Crystal, Symmetry, System, Method, Remark, Result
Ga vacancy near the pseudomorphic Al0.25Ga0.75N/GaN(0001) interface, -, "d = 3.5 Å into Al0.25Ga0.75N from interface 2, (000-1) N-face of GaN abutting Al0.25Ga0.75N, NN: 4 N", hybrid DFT (HSE06), one site in one model; the defect moves or rebonds away from this site, "M_tot (spin) for charge state +2 1 μB; smallest N-N interatomic distance across the vacant site (charge state +2) 1.43 Å; peak single-atom spin from Hirshfeld population analysis, on N, in the +2 charge state 0.59 μB"
diamond (carbon), -, "nitrogen-boron pair (N(C)–B(C)), charge -1, spin 1/2, about Cs symmetry, nucleus: C with 4 C at 1.48 to 1.55 Å, 1.48 Å from the atom with the most spin, mean of 2 alike", PBEsol on HSE06 geometries, -, A_iso(¹³C) -14.0 MHz; anisotropic ¹³C HFC A_aniso (A∥ = A_iso + 2A_aniso) 0.94 MHz; spin-up minus spin-down electron count in the atom's Voronoi cell 0.004 electrons
wurtzite GaN, P63mc, "S on N's site next to a vacancy of N, charge +1, spin 1/2, about C1 symmetry, nucleus: Ga with 3 N at 1.93 to 1.95 Å, with the most spin", DD-PBE0 on HSE06 geometries, the isotropic part lacks core polarization, ⁶⁹Ga isotropic hyperfine coupling 633 MHz; ⁶⁹Ga anisotropic hyperfine parameter b (A∥ = a + 2b) 34.7 MHz
O-vacancy defect near the interface between GeO2 and Ge(001), -, "in a-GeO2 2.7 Å from interface 1, at a site bound to 2 Ge, Fermi energy at the Ge valence-band edge, against the isolated O2 molecule", HISS, one site in one model; includes a wider rearrangement of the stack; the carrier is trapped on other atoms nearby; its rebonding leaves an atom further out short of a bond; a charge may be bound only by the small cell; not checked against measurements, "ΔEf, charge state -1 5.04 eV"
reaction Mo(CH2CHCH2)Cp(CO)2* → Mo(cyclo[CCHCHCHCH])(CH2CHCH2)(CO)2* + H* on Mo(110) precovered with 11.4 O per nm², -, slab cell with a surface area of 1.75 nm², rev-vdW-DF2, "this method missed its lab check on clean surfaces' barriers; the layer rearranges into a higher form than its reference, and a lower one may exist; the layer has a lower arrangement that the search missed", activation energy from the adsorbed reactant 1.88 eV
ordered Hf0.5Zr0.5O2, "Pc, monoclinic", "tantalum-carbon pair (Ta(Hf)–C(O)), polar orthorhombic phase, Hf and Zr in alternate (001) planes, charge 0, spin 1/2, on the O site with 2 Hf and 1 Zr at a mean 2.11 Å, about C1 symmetry, nucleus: O with 1 Hf at 2.05 Å, 1 Ta at 2.11 Å and 1 Zr at 2.19 Å, 2.69 Å from the atom with the most spin", r²SCAN on HSE06 geometries, this charge is never the stable one; in a test radical the isotropic part was over 25% off the all-electron value, isotropic hyperfine interaction with the oxygen-17 nucleus -12.4 MHz; anisotropic part b of the ¹⁷O hyperfine interaction (A∥ = a_iso + 2b) -7.18 MHz
zinc-blende ZnSe, F-43m, "Si on Zn's site, charge +2, no free-carrier scattering, 1e20 defects/cm³", HSE06 (partly with r²SCAN force constants) + T-matrix and Boltzmann transport, the same calculation in r2SCAN missed its lab check on dopants that give free carriers, lattice thermal conductivity at 300 K with defect scattering from the mass difference only 16.4 W/(m·K)
interstitial H near the interface of HfO2 on GaN(0001), -, "0.1 Å into the GaN from interface 2, the N face, (000-1), of GaN against HfO2, bonded to 1 N at charge +1, bonded to 3 Hf at charge -1, Fermi level at the VBM of GaN, against H2 molecules", HISS, one site in one model; includes a wider rearrangement of the stack; not converged with the cell's size; not checked against measurements, "ΔEf, charge state -1 2.27 eV"
"amorphous mixed oxide of indium, gallium and zinc in the atomic proportions 1:4:1", -, "Ga atom (neighbours O at 1.87, 1.93, 2.00, 2.00 and 2.02 Å; nearest metal Ga at 2.77 Å; 2.17 Å from the defect) at an O vacancy (charge +2; the missing O was bonded to 1 In and 2 Ga; nearest metals In at 1.8 Å, Ga at 2.2 Å, Ga at 2.5 Å, In at 3.2 Å and Ga at 3.5 Å)", HSE06 ΔSCF on r²SCAN geometries, "not checked against measurements; a learned potential made the glass; includes a lasting rearrangement of the glass; without the cell's charged background, about 0.2 eV higher per unit of positive charge", Ga 2p core-level binding energy shift relative to the Ga average in the defect-free film 0.32 eV
"HfO2:(Sr,Nb) in the polar Pca2₁ phase, on 3.12% and 6.25% of cation sites respectively", -, "zero pressure, one Hf29Nb2SrO64 SQS", DFT (LDA), not checked against measurements, "bulk modulus (Voigt–Reuss–Hill average) 229 GPa; Hill shear modulus, GH 115 GPa"
a 3-atom In cluster on Pt(111), -, unreacted with the surface, DFT (PBEsol), the same calculation in r2SCAN+rVV10 missed its lab check, energy of the heaped or upright form relative to the flat-lying form 1.59 eV
Rh(EtCp)(cod) adsorbed on Rh(211) precovered with 7.9 NH per nm², -, "1.78 nm² cell, cod: 1,5-cyclooctadiene", optB88-vdW//rev-vdW-DF2, the same calculation in rev-vdW-DF2 missed its lab check on clean surfaces, adsorption energy (negative values indicate binding) -1.16 eV
pristine aluminum (111) substrate, -, "intact adsorbed hexafluorobutadiene, at a coverage of 0.91/nm²", r²SCAN on r²SCAN+rVV10 geometries, "at best metastable, as a reacted form is lower", work function with the adsorbate present 5.11 eV
non-crystalline Ga-Zn oxide of metal composition Ga:Zn = 2:1, -, "O atom (bonded to 3 Ga at 1.86 to 1.88 Å) (the 3rd highest in coupling of 3 such), sample 8, generated by quenching, no defect introduced", LAK on r²SCAN geometries, such values missed their lab check; a learned potential made the glass, C_Q (e²qQ/h) of ¹⁷O 4.85 MHz
otherwise unpassivated InP(110) surface, -, "reaction Ga(C2H5)2* → GaC2H5* + H* + C2H4(g) (β-hydride elimination; the group's β H atom goes to a surface In atom that is bonded to its site) at two bonded surface atoms (In-H and P-Ga(C2H5)2), in-plane supercell area 1.47 nm²", RPBE//r²SCAN+rVV10, not checked against measurements, "activation energy from the start of the reaction path 1.75 eV; reverse activation energy from the adsorbed products 0.09 eV; overall activation energy, largest rise from any state to a later one, with desorption included 1.75 eV"
"dried amorphous SiO2, with strained, exposed Si and 1.4 free OH per nm²", -, "reaction O-H* + SiH3(NiPr2) → O-SiH3* + HNiPr2 (first ligand exchange), A_cell = 1.45 nm²", HSE06-D3(BJ)//r²SCAN+rVV10, "not checked against measurements; a more strongly bound state lies off this path; may bind too strongly, as part of the slab is held; one patch of a glass that a learned potential made; the gas binds more strongly elsewhere, from where a barrier would be higher", adsorption energy E_ads of the reactant (negative = exothermic) -0.94 eV